HSE06@PBE predicts that an isolated sheet of Sn3GeSe4 (remark: doubtful) has a valence band maximum below the vacuum level of 4.53 eV.
PBEsol gives the (110) zinc-blende SiGe surface in F-43m, cubic (film thickness: 7.8 Å, termination: H) a valence band maximum below the vacuum level of 4.54 eV.
LDA gives an isolated sheet of SnPb3O4 in I4mm, tetragonal (number of layers: 1) (remark: doubtful) a valence band maximum below the vacuum level of 4.50 eV.
PBE gives the (110) surface of tantala (Ta2O5) in Cmmm, orthorhombic (11.0 Å thick layer) a valence band maximum below the vacuum level of 6.56 eV.
LDA gives the (11-20) Li5Cl3Br2 surface in R-3m, rhombohedral (5.4 Å thick layer) a valence band maximum below the vacuum level of 6.25 eV.
HSE06@PBE gives the (110) Na2LiGaAs2 surface in Cmce, orthorhombic (4.6 Å thick layer) a valence band maximum below the vacuum level of 4.19 eV.
rSCAN predicts that the (111) surface of PbF2 in Fm-3m (13.8 Å film) has a valence band maximum below the vacuum level of 7.03 eV.
PBE predicts that the (010) surface of InAlPAs in Pm (6.1 Å film) has a valence band maximum below the vacuum level of 5.17 eV.
r²SCAN predicts that the (001) InGaAlN3 surface in P2_1, monoclinic (9.8 Å thick layer) has a valence band maximum below the vacuum level of 6.34 eV.
PBE predicts that the (11-20) surface of CdZnSeTe in R3m (8.8 Å film) has a valence band maximum below the vacuum level of 5.49 eV.
LDA gives a thin film exposing the (110) face of disilicon dinitride oxide (Si2N2O) (ca. 14 Å thick, outermost nitrogen exchanged for phosphorus) a valence band maximum below the vacuum level of 5.98 eV.
r²SCAN+rVV10 gives the (010) CoAuC2Se2 surface in Pc, monoclinic (5.6 Å thick layer) a valence band maximum below the vacuum level of 4.75 eV.
MS2 predicts that the (010) Ga4PAs3 surface in Cm, monoclinic (10.1 Å thick layer) has a valence band maximum below the vacuum level of 5.23 eV.
PBEsol+D3(BJ) predicts that the (11-20) Ga5P3As2 surface in R3m, rhombohedral (7.9 Å thick layer) has a valence band maximum below the vacuum level of 5.21 eV.
PBEsol gives a thin film exposing the (11-20) face of InGaSb2 (ca. 9 Å thick, outermost antimony exchanged for arsenic) a valence band maximum below the vacuum level of 4.91 eV.
PBE gives the (11-20) Al4BiAs2Sb surface in R3m, rhombohedral (8.5 Å thick layer) a valence band maximum below the vacuum level of 4.82 eV.
PBE gives the (110) cubic indium(III) nitride surface (14.1 Å thick layer) a valence band maximum below the vacuum level of 5.12 eV.
LDA predicts that a sheet of monoclinic InSe in C2/m (3 layers) has a valence band maximum below the vacuum level of 5.64 eV.
PBEsol gives the (010) Li2LuBiS4 surface in C2/m, monoclinic (7.7 Å thick layer) a valence band maximum below the vacuum level of 5.42 eV.
PBEsol gives the (100) surface of θ-Al2O3 in C2/m (11.6 Å film) a valence band maximum below the vacuum level of 6.99 eV.
HSE06 predicts that the (100) surface of ZrTiO4 in I-4m2 (7.8 Å film) has a valence band maximum below the vacuum level of 7.84 eV.
PBE gives the (100) GaIn2NAs2 surface in I-4m2, tetragonal (4.0 Å thick layer) a valence band maximum below the vacuum level of 4.58 eV.
vdW-DF2 predicts that a sheet of Janus SnSSe in P3m1 (3 layers) (remark: doubtful) has a valence band maximum below the vacuum level of 6.52 eV.
PBEsol predicts that a neutral Se vacancy in a sheet of GaSe (36-atom cell) has a valence band maximum below the vacuum level of 5.47 eV.
PBEsol+D3(BJ) gives the (11-20) alpha-sodium metaaluminate surface in R-3m, rhombohedral (7.2 Å thick layer) a valence band maximum below the vacuum level of 4.79 eV.
rSCAN gives the (010) surface of CsGeBr2Cl in Cm (4.0 Å film) a valence band maximum below the vacuum level of 6.12 eV.
PBE+D3(BJ) gives an isolated sheet of Bi4Sb2Te9 in C2/m, monoclinic (number of layers: 2) a valence band maximum below the vacuum level of 4.86 eV.
PBE+D3 predicts that an isolated sheet of Mg2Sb2SeS5 (remark: doubtful) has a valence band maximum below the vacuum level of 6.20 eV.
r²SCAN predicts that the (100) surface of yttrium niobate (YNbO4) in P2_1, monoclinic (10.4 Å thick layer) has a valence band maximum below the vacuum level of 7.11 eV.
PBEsol gives the (110) Sc4GaN5 surface in C2/m, monoclinic (5.9 Å thick layer) a valence band maximum below the vacuum level of 3.50 eV.
optB88-vdW gives an isolated sheet of TiSn2S6 in C2/m, monoclinic (number of layers: 1) a valence band maximum below the vacuum level of 6.71 eV.
PBE predicts that the (001) Sr2HfZrO6 surface in P2_1/c, monoclinic (8.8 Å thick layer) has a valence band maximum below the vacuum level of 5.73 eV.